| formula | case | method | remark | result |
|---|---|---|---|---|
| system of one Ne atom and a single unsupported 1H-WSe2 sheet without defects | - | RPBE-D3(0) on r2SCAN+rVV10 geometries | r2SCAN+rVV10 missed its lab check on the few such cases measured | E_ads (physisorption, negative = bound) -0.060 eV; potential energy at the intrapore minimum (free-gas limit taken as zero) 7.73 eV |
| AlMe3 adsorbed on bare amorphous HfO2 | coverage 0.84 per nm², intact | r2SCAN+rVV10 | not checked against measurements; one small patch, and a learned potential made the glass | adsorption energy relative to ½ Al2Me6 -1.98 eV |
| AlMe3 adsorbed on bare bixbyite Y2O3(111) | molecular adsorption, coverage 0.52 nm⁻² | HSE06-D3//r2SCAN+rVV10 | not checked against measurements | adsorption energy relative to ½ Al2Me6 -2.57 eV |
| one He atom on free-standing monolayer 1H-MoS2 with two S vacancies, one in each face and as close as they can be | - | RPBE-D3(0) on r2SCAN+rVV10 geometries | r2SCAN+rVV10 missed its lab check on the few such cases measured | E_ads (physisorption, negative = bound) -0.030 eV |